Computed values

Formula	Symmetry	Case	Theory	Remark	Energy of formation [eV]
MgScIrPt	P4mm, #99	neutral missing Ir atom, 32-atom cell, from the pure elements	SCAN	doubtful: it includes the strain energy of another functional's geometry	1.9